GaCo4Mg3 (space group #123), in the Mg3Rh4Ga lattice by DFT (PBEsol) → mean nearest-neighbour distance 2.619 Å, avg. 1NN shell distance (Co site) 2.747 Å
Hf5PbSe8 (space group C2/m) by BEEF-vdW → DOS within ~0.4 eV of E_F 0.462 states/eV per atom
double perovskite MoFePb2O6 by WC → net spin moment 0.40 μ_B/atom
PtLaSbO6 (space group #149), -2.4% (10-10) biaxial strain by SevenNet-l3i5 (machine-learned potential) → strain energy per atom 8.401 meV/atom, mean biaxial stress (tension positive) -3.894 GPa
Co3Cu (space group P-6m2), +1.6% biaxial strain in the (0001) plane by DFT (PBEsol) → DOS within ~0.2 eV of E_F 0.994 states/eV per atom, ⟨v_F⟩ 2.724 10⁵ m/s, spin polarization P close to the Fermi level -64.79 %, highest spin magnetic moment among all atomic sites 1.578 Bohr magnetons, strain energy per atom 7.273 meV/atom, mean biaxial stress (tension positive) 6.795 GPa
Sn2Te2Se (space group #36), in the Ge2Te2Se lattice by SG4 → DOS within ~0.2 eV of E_F 0.338 states/eV per atom
Al6Cu2NiPt (space group #156) by DFT (PBEsol) → DOS within ~0.2 eV of E_F 0.195 states/eV per atom
ordered In0.5Al0.5Te (space group #8) by SevenNet-l3i5 (machine-learned potential) → V/N 33.4 Å³/atom
MnCs2F4 (space group #139) by DFT (PBEsol) → E_f -2.58 eV per atom
C6H8I4Hg2N2 (space group #2) by DFT-LDA → m_e* 1.03 m_0
ordered Li2TlAlSe1.5S2.5 (space group #1) by r2SCAN meta-GGA (remark: doubtful) → orientationally averaged effective hole mass (harmonic average) 0.598 m_0
ordered Ge0.75Sn0.25S0.75Te0.25 (space group #38) by r2SCAN meta-GGA → E_f -0.14 eV per atom
MoTiHf4 (space group #38), at a pressure of 4 GPa by DFT (PBEsol) → V/N 19.0 Å³/atom
SbS (space group #164), +1% (0001) biaxial strain by r2SCAN+D4 → strain energy per atom 1.417 meV/atom, mean biaxial stress (tension positive) 0.866 GPa
ordered Mg0.25Cd0.75Te (space group #11) by revTPSS → DOS within ~0.4 eV of E_F 0.230 states/eV per atom
MoBr4 (space group C2/m), -0.8% uniaxial strain along [001] by r2SCAN+rVV10 → unit-cell parameter a 12.19 Å, lattice parameter b 6.930 Å, lattice parameter c 8.538 Å, mass density 5.094 g/cm³, mean nearest-neighbour distance 2.505 Å, minimum distance from Br to its nearest neighbors 2.458 Å